[PBEsol] Os2Au3Al3 in P4/mmm: intrinsic resistivity at 300 K = 14 μΩ-cm
[HSE06] LuOF in R-3m: theoretical minimum direct band gap = 6.53 eV
[r²SCAN] BaB2O3F2 in C2: ΔH_f = -3.1 eV atom⁻¹
[r²SCAN] CaHg2 in P6/mmm: theoretical density = 9.69 g/cm³, decomposition energy (negative if stable) = -35 meV per atom, E_coh = 1.53 eV atom⁻¹, density of states at the Fermi energy = 0.42 per eV per atom
[r²SCAN, from the Fermi surface] Sc5Pt2 in C2/c: average plasma frequency = 1.81 eV
[r²SCAN] Ga5Si11As4 in R3m: atomic volume = 21 Å³/atom
[linear response in PBEsol] PtCd3 in I4/mmm: electron-phonon coupling constant λ = 0.31
[r²SCAN] ThW2O8 in P-3m1: ω_max(Γ) without LO-TO splitting = 1012 cm^-1, scattering efficiency S of the strongest band at Raman shifts from 700 to 1400 cm⁻¹ = 211.0 10⁻⁹ per cm and steradian, combined scattering efficiency of all Raman peaks from 700 to 1400 cm⁻¹ (longitudinal optical phonons omitted) = 413.6 10⁻⁹ per cm and steradian, integrated intensity of the strongest Raman peak between 700 and 1400 cm⁻¹ relative to the whole spectrum = 34 %
[HSE06] Y2Bi4O9 in C222: theoretical minimum direct band gap = 1.91 eV, theoretical E_g^SOC = 1.35 eV, theoretical density = 7.82 g/cm³, decomposition energy (negative if stable) = 63 meV per atom
[r²SCAN+rVV10] Sr2PtBi in I4/mmm: theoretical density = 8.23 g/cm³, E_coh = 3.93 eV atom⁻¹
[HSE06] TaOCl2 in C2/m: theoretical minimum direct band gap = 1.91 eV
[r²SCAN+rVV10] KAu(SH)2 in C2: total magnetic moment per atom = 0.0 Bohr magnetons per atom